OsSi (space group Pm-3m), free-standing 2.97 nm thick (111) film, 35 atomic layers, both faces Si-terminated, 300 K, current along [10-1], by projection on atomic spheres by DFT (r2SCAN) → ballistic conductance projected onto layer 7 from the top (Si), normalised to the total 1.6 %, ballistic conductance projected onto layer 8 from the top (Os), normalised to the total 4.1 %, ballistic conductance projected onto layer 9 from the top (Si), normalised to the total 1.4 %, ballistic conductance projected onto layer 10 from the top (Os), normalised to the total 4.1 %, ballistic conductance projected onto layer 11 from the top (Si), normalised to the total 1.3 %, ballistic conductance projected onto layer 12 from the top (Os), normalised to the total 3.8 %
nickel monosilicide (space group No. 62), free-standing 3 nm thick (010) film, 18 layers of atoms, upper face decorated with ordered nitrogen adatoms (3.5 nm⁻²), J ∥ [100], T = 300 K, decomposed by projected weight in spheres around the atoms by DFT (r2SCAN) → ballistic conductance fraction on the N adatoms 0.4 %, G_layer/G_total (ballistic, layer 1 from the top, Ni/Si) 4.6 %, G_layer/G_total (ballistic, layer 2 from the top, Ni/Si) 4.8 %, G_layer/G_total (ballistic, layer 3 from the top, Ni/Si) 5.1 %, G_layer/G_total (ballistic, layer 4 from the top, Ni/Si) 5.2 %, G_layer/G_total (ballistic, layer 5 from the top, Ni/Si) 5.4 %
AuAl2 (space group Fm-3m), free-standing 0.8 nm thick (100) film, 5 atomic layers, both faces Al-terminated, 300 K, current along [011], by projection on atomic spheres by DFT (r2SCAN) → ballistic conductance projected onto layer 1 from the top (Al), normalised to the total 22.2 %, ballistic conductance projected onto layer 2 from the top (Au), normalised to the total 21.2 %, ballistic conductance projected onto layer 3 from the top (Al), normalised to the total 13.2 %